First-principles data

Within HSE06 ΔSCF on r2SCAN+rVV10 geometries, a C atom (in C4H12HfO4; bonded to 3 H and O; one of 4 alike) of reacted Hf(OMe)4 (turned into C4H12Cl2HfO4 (with Cl2 from the slab, on Si)) on Si(100)-(2×1):Cl with Cl–Si–Si–Cl dimers (coverage 0.85 per nm²) (remark: not checked against measurements; other products may be lower) is found to have a core-level C 1s binding-energy shift (relative to C bonded to 3 H and O in gaseous Hf(OMe)4) of -0.25 eV.